the gas-phase reaction GeCl2(C2H4) → GeCl2 + C2H4 was studied in r2SCAN-D4//PBE0-D3(BJ) (remark: not checked against measurements; a ligand is only loosely held), where its ΔH_diss(298 K) of the bond equals 27.8 kJ mol⁻¹.

the reaction Ni(dmap)2(g) + Si2H6(g) → NiSi2(s) + 2 CH3N(CH3)CH2C(CH3)O(g) + 4 H2(g) (dmap: 1-dimethylamino-2-propoxide) was studied in ωB97M-V with measured sublimation enthalpies and rev-vdW-DF2's formation energy of the solid (remark: this method missed its lab check), where its Δ_rH(298 K) equals -0.88 eV.

gaseous NbF3 (name: niobium trifluoride) was studied in ωB97X-D3(BJ) (remark: a ground state's spin is unsure), where its energy of zero-point vibrations equals 0.143 eV.

Within DD-RSH-CAM, a Fe interstitial defect in m-HfO2 is found to have a minimum Fe–O interatomic distance in charge state +4 of 1.78 angstrom, a minimum Fe–O interatomic distance in charge state +3 of 1.81 angstrom, a minimum Fe–O interatomic distance in charge state +2 of 1.95 angstrom, a minimum Fe–O interatomic distance in charge state +1 of 1.99 angstrom, a minimum Fe–O interatomic distance in charge state 0 of 1.97 angstrom and a minimum Fe–O interatomic distance in charge state -2 of 1.99 angstrom.

HBr adsorbed on NH2/NH3-terminated AlN(0001), 3 NH2 and 1 NH3 per 4 top Al atoms (intact molecule, surface coverage 1.00 nm^-2) was studied in r2SCAN+rVV10 (remark: not checked against measurements; the slab has an unscreened polarization field; at best metastable, as a reacted form is lower in r2SCAN+rVV10), where its adsorption energy E_ads (negative = exothermic) equals -0.22 eV.

Within DFT (r2SCAN), polar orthorhombic (Pca21) ZrO2 with In on 6.25% of the cation sites and Nb on 6.25% of the cation sites (no applied stress, one quasirandom Zr28In2Nb2O64 supercell, single-domain homogeneous reversal by way of the T phase (P4_2/nmc)) (remark: the same calculation in r2SCAN+rVV10 missed its lab check; real films switch at far lower fields) is found to have an intrinsic coercive field for forward switching, from the steepest slope of the energy path of 8.6 MV/cm and an intrinsic coercive field from the maximum slope of the switching path, backward of 9.1 MV/cm.

An F atom (in F5Mo; bonded to Mo; accepting an H bond from O; one of 4 alike) of the adsorbed product of the step O-H* + MoF6 → O-MoF5* + HF on hydroxylated α-Al2O3(0001) slab carrying 15.3 bridging OH groups per square nanometer of surface (at a coverage of 0.73/nm²) was studied in PBEsol ΔSCF on r2SCAN+rVV10 geometries (remark: its lab check passed, but had no case like this; the product may have lower forms; less sure, as electrons probably drifted into a level that the hole pulls down), where its F 1s XPS binding energy referred to the vacuum level of the surface before adsorption and calibrated to a single measured peak equals 689.82 eV.

A vanadium interstitial defect in Si (net magnetization 4 μB (q = +1), 5 μB (q = 0)) was studied in DFT (r2SCAN) (remark: the spin is unsure; this level is far from its measurements; such values missed their lab check), where its lattice relaxation energy in charge state +1, starting from the relaxed structure of charge state 0 equals 0.02 eV, its Huang–Rhys factor for lattice relaxation after the charge-state change 0 → +1, evaluated in charge state +1 equals 0.72, its accepting-mode phonon energy ħΩ for charge state +1, along the +1/0 configuration coordinate equals 31 meV, its lattice relaxation energy in charge state 0, starting from the relaxed structure of charge state +1 equals 0.02 eV, its Huang–Rhys factor for lattice relaxation after the charge-state change +1 → 0, evaluated in charge state 0 equals 0.70 and its accepting-mode phonon energy ħΩ for charge state 0, along the +1/0 configuration coordinate equals 30 meV.

Within hybrid DFT (HSE06), a •Si≡Si_3 centre near the interface of Si(001)/SiO2/La:HfO2 (distance from interface 4 0.7 Å, within Si, underside (001) face adjoining SiO2) (remark: one site in one model; this method missed its lab check) is found to have an A_iso(29Si) of the atom with the highest spin population, q = 0 of -291.7 MHz.

Within PBEsol on r2SCAN geometries, an extra Co atom in porous OSG (SiCOH) with CH3:Si = 2:3 (Fermi energy at midgap) (remark: not checked against measurements; the glass is a bond-switching model; a higher charge may be more stable) is found to have a thermodynamically stable charge state of 1 e.

(110) cleavage through a layer of substitutional Ni on Fe sites in Fe (Im-3m, #229) (4.55 Ni atoms/nm² (1 per 4 primitive surface cells), charge-neutral supercell, cleaved between atomic layers 1.97 Å apart) was studied in DFT (PBEsol), where its maximum local magnetic moment at a rigid opening of 2.2 Å equals 2.72 μ_B and its maximum local magnetic moment at large rigid separation equals 2.70 μ_B.

Within HSE06 on r2SCAN geometries, an O atom (neighbours Ga at 2.05 Å (which has 6 O), Zn at 2.05 Å (5 O), Ga at 2.09 Å (4 O), In at 2.15 Å (5 O); 2.85 Å from the defect) at an O vacancy (charge 0; the missing O was bonded to 2 Ga and 1 Zn; nearest metals Ga at 1.6 Å, Zn at 1.6 Å, Ga at 1.7 Å, Zn at 3.1 Å and In at 3.3 Å) in glassy InGaZnO4 (remark: such values missed their lab check; a learned potential made the glass) is found to have a C_Q(¹⁷O) of 2.79 MHz and an asymmetry parameter of the nuclear quadrupole interaction of 0.36.

Within harmonic transition-state theory on rev-vdW-DF2, the TiH(NH2)Cl* fragmentation step giving TiHCl* + NH2* on a TiN(100) slab with an N/Ti mixed termination (remark: this method missed its lab check on barriers) is found to have a base-10 logarithm of the forward reaction rate constant in s⁻¹ at 200 °C of -4.0, a base-10 logarithm of the forward reaction rate constant in s⁻¹ at 300 °C of -1.1, a base-10 logarithm of the forward reaction rate constant in s⁻¹ at 400 °C of 0.9 and a log10 of the reverse rate coefficient in s⁻¹ per surface site at 300 °C, for unit coverages of the reacting species of 10.9.

Within r2SCAN+rVV10, a free-standing (011) film of 8 cation layers cut from polar orthorhombic (Pca21) ZrO2 (polar axis c, at -3% biaxial strain, with 1 × (OH⁻ added on the positive face and H⁺ added on the negative face) per 36 Å² cell) (remark: not checked against measurements) is found to have an in-plane stress along the 5.12 Å cell edge in the bulk crystal at the same strain (tensile positive) of -12.80 GPa, a σ_yy of the identically strained bulk (in-plane y ⊥ 5.12 Å lattice vector, tensile > 0) of -10.58 GPa and a magnitude of the in-plane shearing stress parallel to the cell's 5.12 Å side in a bulk crystal under identical strain of 0.00 GPa.

An O atom (bonded to 4 In at 2.11 to 2.41 Å) in amorphous indium-zinc oxide (5:1 In:Zn) (no defects, quench #1) was studied in r2SCAN with semicore states (remark: such values missed their lab check; a learned potential made the glass), where its C_Q(¹⁷O) equals 2.90 MHz.

Within r2SCAN on HSE06 geometries, the complex formed by the Zn vacancy and In on the Zn site in ZnO (charge +1, spin 1, about Cs symmetry, nucleus: O with 4 Zn at 1.95 to 1.98 Å, 3.01 Å from the atom with the most spin, mean of 2 alike) is found to have a ¹⁷O quadrupole coupling constant of -0.69 MHz and an atomic spin population (Voronoi partitioning) of 0.049 electrons.